Calculated properties

| compound | space group | system | method | remark | result |
|---|---|---|---|---|---|
| CCHCH₂CHC + O → CCHCHCHC + OH reaction with all species adsorbed on Ir(111) | - | - | rev-vdW-DF2 | this method missed its lab check; a much lower path may exist | reaction barrier referenced to the separately adsorbed reactants 1.28 eV |
| H/Si(001)-(2×1) (fully covered apart from the reacting sites) | - | band of the Sb-H stretch of SbH2 bonded to Ge (2 modes per cell) at the reacting site after the step SbH3(g) → SbH2* + H* (at the two atoms of one dimer (bare Ge and bare Ge)), 2.4 nm² cell | DFT (PBEsol) | the product may have lower forms | intensity-weighted mean harmonic frequency 1874 cm-1 |
| rutile TiO₂ supercell (8 formula units) with 1 Be and 1 W substituting for Ti atoms | - | lowest arrangement found, stress-free, space group P1 | r²SCAN+rVV10 | not checked against measurements; the rutile cell is partly reconstructed | maximum O displacement from the ideal position 0.29 Å |
| Al–Ti pair (neutral atoms, isolated) | - | lowest electronic state found, classical scattering by the repulsive part of the potential, by centre-of-mass energy | scalar-relativistic PBE0 | not checked against measurements | momentum-transport cross section for collisions at 100 eV 3.16 Å²; momentum-transport cross section for collisions at 300 eV 1.75 Å²; momentum-transport cross section for collisions at 1000 eV 0.765 Å²; momentum-transport cross section for collisions at 3000 eV 0.340 Å² |
| the reaction TiBr4* + AlI2* → AlBrI2* + TiBr3* on Al-terminated Al3Ti(110) | - | - | optB88-vdW//rev-vdW-DF2 | the same calculation in rev-vdW-DF2 missed its lab check; the program warned about an electronic state; further bonds break past the saddle | reaction barrier referenced to the separately adsorbed reactants 0.29 eV |
| Si₃N₄(0001) (β phase, NH₂: 6.0 nm⁻², NH: 6.0 nm⁻²) | - | C atom (in C13H17HfO; bonded to H, 2 C and Hf; one of 8 alike) of the adsorbed product of the step N-H* + Hf(MeCp)2Me(OMe) → N-Hf(MeCp)2(OMe)* + CH4, coverage 0.67 per nm² | r²SCAN on r²SCAN+rVV10 geometries | the product may have lower forms | ground-state Bader charge of C -0.17 e; Bader charge on core-ionised C, counting the hole's positive charge -1.28 e; adsorbate Bader electron gain in the core-hole state (overstates charge transfer) 0.16; range of initial-state C 1s core-level shifts among like atoms (max − min) 0.35 eV |
| gas-phase dissociative ionization e⁻ + GaBr3(NCMe) → GaBr2(NCMe)⁺ + Br + 2 e⁻ | - | NCMe: acetonitrile | ωB97M-V//ωB97X-D3(BJ) | not checked against measurements | thermodynamic energy threshold E_thr at 0 K 9.89 eV |
| 4H-silicon carbide | - | substitutional chromium on the carbon site (Cr_C), on the 2a site with 4 Si neighbours at a mean 1.89 Å | r2SCAN meta-GGA | - | chromium Bader net charge at a total defect charge of +3 0.53 e; chromium Bader net charge at a total defect charge of +1 0.30 e; chromium Bader net charge at a total defect charge of 0 -0.20 e; chromium Bader net charge at a total defect charge of -1 -0.29 e |
| O/Al(111) with 14.5 O atoms nm⁻² adsorbed on the originally clean surface | - | reaction O(g) → O(surface), 0.83 nm² cell | r²SCAN+rVV10 | this method missed its lab check | integral reaction energy at this coverage, averaged from zero coverage -7.93 eV |
| Cu2O | Pn-3m | Ru on Cu's site, with the pure elements as reservoirs | HSE06 hybrid DFT | a hybrid suits this metal reservoir poorly; not checked against measurements | formation energy ΔEf with the Fermi level at the center of the bandgap 1.79 eV; most stable charge state with the Fermi level at midgap 0.00 e; charge-state +1 formation energy (EF at the VB maximum) 1.14 eV; charge-state 0 formation energy (EF at the VB maximum) 1.79 eV; charge-state -1 formation energy (EF at the VB maximum) 3.48 eV |
| acid dissociation [ZrF₂(OH)₂(H₂O)₂] ⇌ [ZrF₂(OH)₃(H₂O)]⁻ + H⁺ in water | - | - | r²SCAN-D4/SMD//B3LYP-D4 with no outer waters and a literature proton hydration energy | the same calculation in ωB97M-V/SMD missed its lab check; the method's mean absolute error on like measurements is 4.0 log units | acid dissociation constant (pKa) at 25 °C 8.5 |
| CsCl-type RuAl Σ5(210)[001] STGB decorated with N interstitials | - | 0.84 solute atoms per nm² | r2SCAN meta-GGA | not checked against measurements | lowest segregation energy relative to the same kind of site in bulk RuAl (negative if bound) -0.13 eV |
| gas-phase dissociative ionization e⁻ + ZrCl3(OiPr) → ZrCl2(OiPr)⁺ + Cl + 2 e⁻ | - | - | B2GP-PLYP-D3(BJ)//ωB97X-D3(BJ) | not checked against measurements | thermodynamic energy threshold E_thr at 0 K 11.99 eV |
| Σ19 (532)[1̄11] symmetric tilt grain boundary in CsCl-type IrAl | - | - | r2SCAN meta-GGA | not checked against measurements; may depend on the cell's size | work of separation 3.47 J m-2 |
| Ir(CH₂CCH₂)(CO)₃* → Ir(CO)₃* + CH₂CCH₂* on Si-terminated IrSi(011) (b < a < c) | - | - | rev-vdW-DF2 | this method puts whole depositions too far uphill | reaction energy at infinite separation of the adsorbed species -0.14 eV |
| cubic BAs | F-43m | Mg on B's site | DD-RSH-CAM | this charge state isn't settled | nearest-neighbor Mg-As distance (charge state +1) 2.33 Å; Δr(Mg) from the lattice site, q = +1 0.10 Å |
| bare (100) face of TiN | - | MoCl5 adsorbed on a full inhibitor layer of bis(dimethylamino)dimethylsilane (bound by SiMe2(NMe2)2 → SiC4H12N* + C2H6N*; 1.1 per nm²), 1.78 nm² cell | transition-state theory on optB88-vdW//r²SCAN+rVV10 | not checked against measurements; with estimated vibrations | Arrhenius activation energy of molecular desorption at 400 °C 3.81 eV; log10 of the rate constant for non-dissociative desorption in s⁻¹ at 250 °C -17.4; log10 of the rate constant for non-dissociative desorption in s⁻¹ at 400 °C -9.2; log10 of the rate constant for non-dissociative desorption in s⁻¹ at 550 °C -4.1 |
| amorphous MoO₃ with an OH density of 4.1 nm⁻², as a model of native Mo oxide | - | reaction Hf(NMe2)4 → Hf(NMe2)3* + NMe2* (Hf(NMe2)4 = tetrakis(dimethylamido)hafnium) at a full inhibitor layer of (dimethylamino)trimethylsilane (bound by SiMe3(NMe2) + H* → SiC3H9* + C2H7N; 2.7 per nm²), less one molecule per cell,, 1.46 nm² cell | optB88-vdW//r²SCAN+rVV10 | not checked against measurements; from a constrained structure, not a true saddle; its electronic state is in doubt; one patch of a glass that a learned potential made | surface reaction barrier starting from the adsorbed state 1.14 eV |
| gaseous TaCl5(NMe3)⁺ | - | doublet, in loosely held pieces, cation of: pentachloro(trimethylamine)tantalum | ωB97X-D3(BJ) | - | smallest Ta–Cl separation 2.244 Å; tantalum–nitrogen distance 4.987 Å |
| interstitial H in amorphous InGaZnO4 (cooled at 3 K/ps) | - | mean over O sites bonded to 2 Ga + 1 Zn | r2SCAN meta-GGA | a learned potential made the glass; not checked against measurements | energy relative to the average O site, charge +1 0.04 eV |
| Al/Ta co-substituted Pca2₁ HfO₂ (Al on 12.5% of cation sites, Ta on 12.5% of cation sites) | - | stress-free, one quasi-random Hf24Al4Ta4O64 cell | r²SCAN+rVV10 | not checked against measurements; uncertain, as one strain is very soft | bulk modulus (Voigt–Reuss–Hill average) 133 GPa; shear modulus (Voigt–Reuss–Hill average) 83 GPa |
| inward diffusion of N at the Ru(0001) surface | - | the most weakly bound atom of an adsorbed layer of 5.2 N atoms/nm² (3 per cell), with the others left on the surface, from its most stable site up to 2.15 Å deep to that 2.15 to 4.3 Å deep | BEEF-vdW on rescaled rev-vdW-DF2 geometries | not checked against measurements | zero-point-exclusive overall barrier height 1.63 eV |
| hafnium monosilicide | Pnma, no. 62 | hafnium vacancy defect (Vac_Hf) | RPBE | the same calculation in r2SCAN missed its lab check on diffusion in compounds | activation energy for migration along [010] 3.17 eV; activation energy Q for diffusion ∥ b, defect formation energy plus migration barrier, stoichiometric compound at 300 °C 5.17 eV |
| amorphous InGaZnO_x (In/Ga/Zn molar ratio 1/2/1) | - | O atom (bonded to 1 In, 2 Ga and 1 Zn; 3.17 Å from the defect) at an O vacancy holding one H (charge +1; as H on metal; the missing O was bonded to 3 Ga; nearest metals Ga at 1.9 Å, Ga at 2.3 Å, Ga at 2.3 Å, Zn at 2.5 Å and Ga at 3.4 Å) | LAK on r²SCAN geometries | such values missed their lab check; a learned potential made the glass | ¹⁷O NMR quadrupolar coupling parameter C_Q 1.69 MHz |
| Br_Co in CoSi₂(111) (Si-terminated, site depth 3.8 Å) | - | - | BEEF-vdW on rescaled rev-vdW-DF2 geometries | the same calculation in rev-vdW-DF2 missed its lab check on pure metals; the thin clean slab is slightly more stable with its upper planes slid | substitutional defect formation energy E_f (Br source: gaseous HBr − ½ H₂, Co sink: ferromagnetic solid Co) 4.29 eV |
| (101̄4) CoCl₂ | - | reaction Co(NH3)2* + 2 Cl* → Co vacancy + CoCl2(NH3)2(g) at a top Co atom (originally bonded to 5 Cl), 1.49 nm² cell | rev-vdW-DF2//r²SCAN+rVV10 | not checked against measurements; another spin state is close in energy | desorption energy of the volatile etch product 1.85 eV |
| clean GaN(101̄0) with adsorbed O₃ | - | coverage 1.01 per nm², intact | HSE06-D3//r²SCAN+rVV10 | not checked against measurements; at best metastable, as a reacted form is lower in r2SCAN+rVV10 | E_ads (negative for stable adsorption) -2.70 eV |
| Si0.5Ge0.5(100)-(2×1), with one H on each dimer atom | - | C atom (in C5H3F6O2; bonded to H and 2 C) of reacted hexafluoroacetylacetone (enol) (turned into C5H3F6O2 (with H from the slab, on Si)), coverage 0.82 per nm² | PBEsol ΔSCF on r²SCAN+rVV10 geometries | its lab check passed, but had no case like this; one random arrangement of the alloy; other products may be lower | BE(C 1s) relative to E_vac of the surface prior to adsorption (single-line experimental calibration) 289.49 eV |
| gaseous SiF2ClI⁻ | - | doublet, anion of: chlorodifluoroiodosilane | ωB97X-D3(BJ) | - | unpaired spin population on chlorine from Hirshfeld analysis 0.16; unpaired spin population on iodine from Hirshfeld analysis 0.31 |
| clean Cu(111) compared with amorphous Ta₂O₅ with an OH density of 4.7 nm⁻² | - | initial uptake of HfCl4 after the inhibitor pyridine (100 Pa; a layer with a one-molecule gap in each cell wherever it stays), precursor at 10 Pa | transition-state theory on optB88-vdW//r²SCAN+rVV10 (no better than guessing on published processes) | r2SCAN+rVV10 missed its lab check on sticking probabilities; first steps on ideal surfaces, not a film's selectivity; one patch of a glass that a learned potential made; the limits are for a further step that takes 1 s or no time; the slab has a lower form; this approach missed its lab check on selectivity; uptake on Cu(111) is rough; uptake on Ta2O5 may be too high | lower bound on log10(r_uptake on Cu(111) / r_uptake on Ta₂O₅) at 150 °C -8.1; lower bound on log10(r_uptake on Cu(111) / r_uptake on Ta₂O₅) at 250 °C -9.6; lower bound on log10(r_uptake on Cu(111) / r_uptake on Ta₂O₅) at 350 °C -10.6; upper bound of log_10(r_Cu(111)/r_Ta₂O₅), r = uptake rate, at 150 °C 0.0; upper bound of log_10(r_Cu(111)/r_Ta₂O₅), r = uptake rate, at 250 °C 0.0; upper bound of log_10(r_Cu(111)/r_Ta₂O₅), r = uptake rate, at 350 °C 0.0 |
| amorphous fluorinated silicon oxide (SiOF) with 7 at.% fluorine (simulation cell Si₃₆F₈O₆₈) | - | reaction Si-O + NH3 → Si-NH2 + H-O of one molecule with one Si-O bond, at one 1.62 Å bond picked as typical, with the attacked Si bonded to 4 O, and the leaving O to 2 Si at an angle of 141° to the bond | r²SCAN on r²SCAN+rVV10 geometries | barely checked against measurements; the glass is a bond-switching model; probably about 0.2 eV too low, to judge by coupled cluster on molecules | transition state energy ETS (referenced to the free gas and pristine glass) 1.70 eV; activation energy relative to the molecule's lowest-energy state next to the bond 1.94 eV |
| α-germanium monoselenide | Pnma, no. 62 | substitutional ruthenium on the germanium site (Ru_Ge) | HSE06 hybrid DFT | - | nearest-neighbor Ru-Se distance (charge state 0) 2.50 Å; Δr(Ru) from the lattice site, q = 0 1.02 Å; nearest-neighbor Ru-Ge distance (charge state -1) 2.46 Å; Δr(Ru) from the lattice site, q = -1 1.03 Å; nearest-neighbor Ru-Ge distance (charge state -2) 2.40 Å; Δr(Ru) from the lattice site, q = -2 1.05 Å |